When an ordered monolayer of the sulfonic acid C18H38O3S (R-SO3H → RSO3* + H*, R = octadecyl, H* on a surface anion) on bare rutile TiO2(110) (3.49 molecules per nm², 2 per cell) is calculated with r2SCAN+rVV10 on rev-vdW-DF2 geometries (remark: not checked against measurements; sensitive to the slab's thickness), the reaction energy per molecule (from the uncoated surface and the gas, negative if favourable) is -3.50 eV.
When an ordered monolayer of the thiol C10H5F17S (R-SH → RS* + ½ H2, R = 1H,1H,2H,2H-perfluorodecyl) on bare Al(111) (3.63 molecules per nm², 1 per cell) is calculated with rev-vdW-DF2 (remark: not checked against measurements; a thicker slab binds a little more weakly), the reaction energy per molecule (from the uncoated surface and the gas, negative if favourable) is -1.82 eV and the reaction energy per area (from the uncoated surface and the gas, negative if favourable) is -6.6 eV/nm².
When an ordered monolayer of the carboxylic acid C7H5F9O2 (R-COOH → RCOO* + H*, R = 1H,1H,2H,2H-perfluorohexyl, H* on a surface anion) on bare (10-10)-oriented GaN surface (3.04 molecules per nm², 1 per cell) is calculated with rev-vdW-DF2 (remark: not checked against measurements), the reaction energy per molecule (from the uncoated surface and the gas, negative if favourable) is -3.93 eV and the reaction energy per area (from the uncoated surface and the gas, negative if favourable) is -11.9 eV/nm².
When an ordered monolayer of the carboxylic acid C8H8O2 (R-COOH → RCOO* + ½ H2, R = benzyl) on bare Ta(110) surface (4.35 molecules per nm², 2 per cell) is calculated with r2SCAN+rVV10 on rev-vdW-DF2 geometries (remark: not checked against measurements; a carboxylate has bent over, and binds through its carbon too), the reaction energy per molecule (from the uncoated surface and the gas, negative if favourable) is -4.07 eV.
When an ordered monolayer of the phosphonic acid C8H19O3P (R-PO(OH)2 → RPO3* + H2, R = octyl) on bare Rh(111) (4.6 molecules per nm², 2 per cell) is calculated with optB88-vdW on rev-vdW-DF2 geometries (remark: not checked against measurements), the reaction energy per molecule (from the uncoated surface and the gas, negative if favourable) is -1.75 eV.
When an ordered monolayer of the silanetriol C6H8O3Si (O-H* + R-Si(OH)3 → O-Si(OH)2R* + H2O, R = phenyl) on hydroxylated (-111) surface of monoclinic ZrO2, with 4.5 bridging OH per square nanometre (4.51 molecules per nm², 2 per cell) is calculated with optB88-vdW on rev-vdW-DF2 geometries (remark: not checked against measurements; the silanes aren't cross-linked; includes a rearrangement of the surface), the reaction energy per molecule (from the uncoated surface and the gas, negative if favourable) is -1.57 eV.
When an ordered monolayer of the alkene C8H7F9 (Si-H* + R-CH=CH2 → Si-CH2CH2R*, R = 1H,1H,2H,2H-perfluorohexyl) on (111) face of Si with one Si–H bond per top-layer atom (3.13 molecules per nm², 2 per cell) is calculated with optB88-vdW on rev-vdW-DF2 geometries (remark: not checked against measurements), the reaction energy per molecule (from the uncoated surface and the gas, negative if favourable) is -2.10 eV.
When an ordered monolayer of the amine C18H39N (R-NH2 → RNH2*, R = octadecyl) on bare Ir(111) surface (4.49 molecules per nm², 2 per cell) is calculated with BEEF-vdW on rev-vdW-DF2 geometries (remark: not checked against measurements; a thicker slab probably binds a little more strongly), the reaction energy per molecule (from the uncoated surface and the gas, negative if favourable) is -1.82 eV.
We ran optB88-vdW on rev-vdW-DF2 geometries on an ordered monolayer of the aminosilane C15H33NSi (O-H* + R-SiMe2(NMe2) → O-SiMe2R* + HNMe2, R = undec-10-enyl) on α-Al2O3(0001) (hydroxylated, 15.3 μ-OH/nm²) (2.04 molecules per nm², 2 per cell) (remark: not checked against measurements) and found that its reaction energy per molecule (from the uncoated surface and the gas, negative if favourable) is -1.43 eV.
When an ordered monolayer of the thiol C11H24OS (R-SH → RS* + ½ H2, R = 11-hydroxyundecyl) on bare (110)-oriented NiAl surface (3.46 molecules per nm², 2 per cell) is calculated with optB88-vdW on rev-vdW-DF2 geometries (remark: not checked against measurements), the reaction energy per molecule (from the uncoated surface and the gas, negative if favourable) is -2.36 eV.
When an ordered monolayer of the thiol C12H26S (R-SH → RS* + ½ H2, R = dodecyl) on bare Re(0001) surface (3.81 molecules per nm², 1 per cell) is calculated with r2SCAN+rVV10 on rev-vdW-DF2 geometries (remark: not checked against measurements), the reaction energy per molecule (from the uncoated surface and the gas, negative if favourable) is -3.30 eV and the work function of the uncoated surface is 5.19 eV.
We ran r2SCAN+rVV10 on rev-vdW-DF2 geometries on an ordered monolayer of the thiol C12H26S (R-SH → RS* + ½ H2, R = dodecyl) on bare Nb(110) (4.34 molecules per nm², 1 per cell) (remark: not checked against measurements) and found that its reaction energy per molecule (from the uncoated surface and the gas, negative if favourable) is -3.93 eV and its work function of the uncoated surface is 4.67 eV.
We ran r2SCAN+rVV10 on rev-vdW-DF2 geometries on an ordered monolayer of the carboxylic acid C8H8O2 (R-COOH → RCOO* + ½ H2, R = benzyl) on bare Pt(111) surface (3.75 molecules per nm², 1 per cell) (remark: not checked against measurements) and found that its reaction energy per molecule (from the uncoated surface and the gas, negative if favourable) is -1.06 eV and its work function of the uncoated surface is 5.85 eV.
We ran rev-vdW-DF2 on an ordered monolayer of the carboxylic acid C9H18O2 (R-COOH → RCOO* + ½ H2, R = octyl) on bare Ni(111) surface (5.5 molecules per nm², 2 per cell) (remark: not checked against measurements) and found that its reaction energy per molecule (from the uncoated surface and the gas, negative if favourable) is -1.40 eV, its reaction energy per area (from the uncoated surface and the gas, negative if favourable) is -7.7 eV/nm² and its work function of the uncoated surface is 5.38 eV.